Computed values

| compound | space group | case | theory | remark | result |
|---|---|---|---|---|---|
| a-SiO$_{2}$ | - | reaction Si-O + HF → Si-F + H-O of one molecule with one Si-O bond, attack on Si bonded to 4 O, cleaving one typical 1.63 Å bond to O that bridges 2 Si at 128° | rev-vdW-DF2 on r2SCAN+rVV10 geometries | the same calculation in r2SCAN+rVV10 missed its lab check on reaction energies; a learned potential made the glass | E(product) − E(empty glass) − E(free molecule) 0.32 eV |
| 3C-carborundum | F$\bar{4}$3m | boron-hydrogen pair (B$_\text{C}$–H$_\text{i}$), minimum-energy configuration at every charge state | HSE06 | not checked against measurements | minimum principal component of the elastic dipole tensor for q = 0 (positive = expansive) 6.2 eV; middle principal value of the elastic dipole tensor P$_{ij}$ at q = 0 (positive = expands the crystal) 9.3 eV; elastic dipole tensor, max. principal value (q = 0, > 0 for expansion) 11.7 eV |
| zirconium(II) bromide | R$\bar{3}$ | - | RPBE//rev-vdW-DF2 | has imaginary modes; open d shells are described poorly without a U; on a k-mesh that can miss the band edges | calculated bandgap energy 0.00 eV |
| BeBr$_{2}$ → BeBr + Br (gas phase) | - | - | r2SCAN-D4//ωB97X-D3(BJ) | not checked against measurements | BDE at 0 K 4.74 eV |
| polar Pca2₁ phase of ZrO$_{2}$ with 6.25 cat.% Ca and compensating vacancies on 3.12% of O sites | - | unstressed, a single quasi-random Zr$_{30}$Ca$_{2}$O$_{62}$ supercell, uniform P reversal in which polar and spacer layers trade places | PBEsol | not checked against measurements; the polar phase is strongly distorted; includes an atom's hop to another site | energy barrier for polarization reversal 29.7 meV per formula unit; energy difference between the reversed and initial states at fixed dopant positions 15.9 meV per formula unit; c-axis spontaneous polarization, half the polarization change on switching 39.5 μC/cm² |
| rutile titanium(IV) oxide | P4$_{2}$/mnm | silver at the titanium position (Ag$_\text{Ti}$), total magnetic moment 0 μB for q = -1 and 1 μB for q = -2, metastable configuration at q = -2 | r2SCAN | the spin is unsure; a lower electronic state was found; depends on the cell's size; such barriers missed their lab check, and real ones can be far lower | classical electron-capture energy barrier from the crossing of the configuration-coordinate curves, initial charge -1 0.12 eV; Marcus electron-capture barrier, q = -1 0.16 eV |
| the gas-phase reaction SiI3OCH(CH2N(CH3)2)(CH3) → SiI2OCH(CH2N(CH3)2)(CH3) + I | - | - | r2SCAN+rVV10//PBE0-D3(BJ) | - | Δ$_{r}$H(298 K) 236.0 kJ/mol |
| aluminium nitride | - | nickel at the aluminum position (Ni$_\text{Al}$), spin magnetic moments of 3 and 2 μB in charge states 0 and -1, respectively | HSE06 + one-dimensional multiphonon theory | other routes probably dominate; such values missed their lab check badly, and real capture can be far faster | direct nonradiative multiphonon hole capture cross section at T = 300 K, initial charge state -1 1.6e-21 cm²; direct nonradiative multiphonon hole capture cross section at T = 150 K, initial charge state -1 2e-21 cm²; direct nonradiative multiphonon hole capture cross section at T = 450 K, initial charge state -1 2.6e-21 cm²; C$_{p}$ (300 K, direct multiphonon capture, defect charge q = -1 before capture) 1.5e-14 cm³/s; thermal activation energy of σ$_{p}$ near 300 K, hole capture by the defect in charge state -1 0.01 eV |